First-principles data

rev-vdW-DF2 predicts that the reaction Ta(CH3)NCl2* → TaNCl2* + CH3* on N-terminated ε-TaN(10-11) (remark: an earlier saddle may be higher) has a transition-state Ta–C bond length for the bond being broken of 3.19 Å, an absolute value of the transition-state imaginary frequency, frozen slab of 148 cm^-1, a net Bader charge of the adsorbate at the transition state of -0.97 e and a ZPVE correction to the forward barrier height of -0.02 eV.